DFT results

crystal; theory; minimum bond length from adsorbed-species carbon to surface ruthenium [Å]; minimum bond length from adsorbed-species nitrogen to surface ruthenium [Å]; d(C–H) in the adsorbate [Å]; d(C–N) in the adsorbate [Å]
HCN adsorbed on Ru(10-15); rev-vdW-DF2; 2.13; 2.03; 1.10; 1.39